Simulation summary

r2SCAN gives tetragonal Na2PuF8 [I4/mmm] a spontaneous magnetization of 0.15 T.